DFT results

With DFT (PBE), we obtain for Sr substituting for Y (site 2 of 2) in Y2LuScO6 (P3m1) (1 in 8) a lattice parameter a of 3.611 Å, a unit-cell parameter c of 11.63 Å, a mean dopant-site bond length (CN = 7) of 2.550 Å and an atomic volume change ΔΩ/Ω_0 of 1.976 %.

Calculations on a vanadium dopant on a sulfur site in RbCsSCl6 (F-43m) (site fraction 1/4) with DFT (PBEsol) yield a lattice parameter a of 10.01 Å, a mean dopant-site bond length (CN = 6) of 2.304 Å and an atomic volume change ΔΩ/Ω_0 of -0.146 %.

With DFT (PBEsol), we obtain for ordered Ta0.5Nb0.5N (Pmm2) a lattice parameter a of 2.865 Å, a lattice constant b of 2.931 Å and a unit-cell parameter c of 5.075 Å.

Calculations on NaCl-type HfC with DFT (PBE) yield a lattice parameter a of 4.652 Å, a density ρ of 12.57 g cm⁻³, an average nearest-neighbor distance of 2.326 Å and a minimum distance between any two atoms of 2.326 Å. As measured, it has a = 4.641 Å and a density of 12.7 g/cm³ (cubic).

With PBE+D3(BJ), we obtain for Sn3S5Se (R3) a lattice parameter a of 6.400 Å, a unit-cell parameter c of 17.55 Å, a density ρ of 4.765 g cm⁻³, an average nearest-neighbor distance of 2.595 Å and a mean interlayer distance of 5.849 Å.

With rev-vdW-DF2, we obtain for GeBiSbSe4 (R3m) a lattice parameter a of 4.064 Å, a unit-cell parameter c of 39.04 Å, a density ρ of 6.415 g cm⁻³, an average nearest-neighbor distance of 2.823 Å and a mean interlayer distance of 13.01 Å.

Calculations on Ge substituting for Sn in Zr2CSn MAX phase (P63/mmc) (12.5% Ge) with r2SCAN meta-GGA yield a lattice parameter a of 3.371 Å, a unit-cell parameter c of 14.57 Å, a mean dopant-site bond length (CN = 12) of 3.209 Å and an atomic volume change ΔΩ/Ω_0 of -0.917 %.

With DFT (PBEsol), we obtain for ordered KTa0.5Nb0.5O3 (P4/mmm) a lattice parameter a of 3.988 Å and a unit-cell parameter c of 7.977 Å.

With DFT (PBEsol), we obtain for PdAu3 (I4/mmm) a lattice parameter a of 4.061 Å and a unit-cell parameter c of 7.912 Å.

Calculations on rock-salt ZrN with DFT (PBE) yield a lattice parameter a of 4.584 Å, a density ρ of 7.259 g cm⁻³, an average nearest-neighbor distance of 2.292 Å and an average distance between Zr and its 6 nearest neighbours of 2.292 Å. As measured, ZrN (Fm-3m) has a = 4.577 Å (fcc) and a density of 7.32 g/cm³ (theoretical density).

With DFT (PBE), we obtain for AlIn2P2As (P3m1) a lattice parameter a of 4.154 Å and a unit-cell parameter c of 10.20 Å.

With DFT (PBE), we obtain for Zn2CdO3 (P3m1) a lattice parameter a of 3.360 Å and a unit-cell parameter c of 8.431 Å.

With DFT-LDA, we obtain for BiAlNi2 (Pmn2_1) a lattice parameter a of 3.940 Å, a lattice constant b of 5.988 Å, a unit-cell parameter c of 5.078 Å, a density ρ of 9.795 g cm⁻³, an average nearest-neighbor distance of 2.465 Å and a minimum distance between any two atoms of 2.382 Å.

Calculations on full-Heusler FeCo2Si with DFT (PBE) yield a lattice parameter a of 5.620 Å. In the lab, FeCo2Si (Fm-3m) shows a = 5.64 Å (Heusler).

With PBE+D3(BJ), we obtain for the point defect Br_Se (site 1 of 2) in ordered MoS0.5SeTe0.5 (P3m1) (site fraction 1/8) a lattice parameter a of 3.290 Å, a unit-cell parameter c of 12.83 Å, a mean dopant-site bond length (CN = 3) of 2.580 Å and an atomic volume change ΔΩ/Ω_0 of -0.277 %.

Calculations on ordered Sn0.25Si0.75C (P3m1) with DFT (PBEsol) yield a lattice parameter a of 3.202 Å, a unit-cell parameter c of 10.54 Å, a density ρ of 4.455 g cm⁻³, an average nearest-neighbor distance of 1.909 Å and a minimum distance between any two atoms of 1.848 Å.